formula	symmetry	system	method	remark	result	experiment
A15 Ti3Sb	-	-	r2SCAN	-	mass density 6.17 g/cm3; energy above the lowest-energy combination of other phases -31 meV/atom; cohesive energy Ec 4.59 eV atom⁻¹; D(EF) 0.64 per eV per atom	-
Ti20Ga7Sn8	Cmcm	species: N2	r2SCAN	-	energy released on N2 uptake 7.68 eV per molecule; N2 mass uptake (step 1) 1.0 %	-
Ca10As2S7	P21/c	(10-1) surface	r2SCAN	-	E_vac − E_VBM 3.8 eV	-
Ca3SbN	Cmcm	(011) surface	r2SCAN	-	surface energy 0.6 J/m^2	-
Lu2Hf2WSi4	Pnma	-	r2SCAN	-	average energy of a set of vacancies 2.35 eV	-
Rb2CaZrO4	Pbcm	-	HSE06	-	computed electronic band gap 5.4 eV	-
YAl3O6	C2/c	-	HSE06	-	computed minimum direct band gap 6.54 eV; computed band gap with SOC 6.25 eV	-
LiCoV4O8	R3m	-	r2SCAN	-	magnetic moment 0.0 μB/atom	-
HgCd2BeO4	Pmn21	-	r2SCAN	-	volume per atom 13 Å3/atom	-
Sc2HfGeSe6	R-3	-	r2SCAN	-	G 30 GPa; E 72 GPa	-
Cs2AgLaCl6	Fm-3m	-	r2SCAN+rVV10	-	mass density 3.74 g/cm3; energy above the lowest-energy combination of other phases 28 meV/atom; cohesive energy Ec 3.91 eV atom⁻¹	-
TiNiRh2	P4/mmm	(100) surface	r2SCAN	-	surface energy 2.6 J/m^2	-
TaW3C4	P63/mmc	-	r2SCAN	-	computed electronic band gap 0.0 eV	-
BaCaZrF8	C2/c	-	HSE06	-	E_form -4.0 eV atom⁻¹	-
titanium cobalt antimonide	Pnma	-	r2SCAN	-	G 54 GPa; E 142 GPa	TiCoSb (half-Heusler, F-43m): Young's modulus 196 GPa (polycrystal, PEM)
Y2HfMo2Ge4	P21/c	-	r2SCAN	-	E_form -0.7 eV atom⁻¹	-
Mg3Se2S	P-3m1	(01-13) surface	r2SCAN+rVV10	-	surface energy 0.7 J/m^2	-
YbSiAs2	I-42d	-	r2SCAN	-	magnetic moment 0.0 μB/atom	-
Ba2CdO3	Pnma	-	r2SCAN+rVV10	-	volume per atom 19 Å3/atom	-
Cu2SiTe3	Cmc21	-	HSE06	-	computed minimum direct band gap 1.44 eV; computed band gap with SOC 0.81 eV; mass density 5.65 g/cm3; energy above the lowest-energy combination of other phases 6 meV/atom	Cu2SiTe3 (cubic or tetragonal): density 5.69 g/cm³ (X-ray density, X-ray diffraction)
CoIr4Zn2SiB2	P4/mbm	-	r2SCAN	the magnetic order is undecided	maximum local magnetic moment 0.44 Bohr magnetons; magnetic polarization J 0.00 T; absolute spin polarisation at the Fermi level 0.00 %; FM stabilisation energy against the most favourable competing order -1 meV per magnetic atom	-
Hf5Ir3B	P63/mcm	(10-11) surface	PBEsol	-	workfunction 3.8 eV	-
Gd16CoSi7O40	P1	-	HSE06	-	computed band gap with SOC 3.01 eV	-
Ca4Bi9CdSbO30	P312	-	r2SCAN+rVV10	-	G 45 GPa; E 118 GPa	-